Calculations on a neutral Mn vacancy in 15R-BaMnO3 (space group R-3m) (site 6c at 0 0 0.36, Mn-rich) with r2SCAN+U yield a change of net moment of 1 μB.
Calculations on Mg on La's site in La4Si2O7Se3 (space group I41/amd) (site 16h at 0 0.01 0.33, in the growth that favours it most) with r2SCAN with HSE06 band edges yield a formation energy with Fermi level in mid gap of 0.86 eV.
Calculations on a nitrogen–yttrium defect pair (N_{O}–Y_{Al}) in α-alumina (space group R-3c, #167) with r2SCAN (remark: the host may rearrange around N_O–Y_Al(+3)) yield a metastable transition level above valence band (+3/+2) of 0.14 eV.
With r2SCAN, we obtain for a rhombohedral LaCuO3(11-20) slab (terminated by 2 O over O) an outer atoms move out from slab middle (O) of -0.24 Å.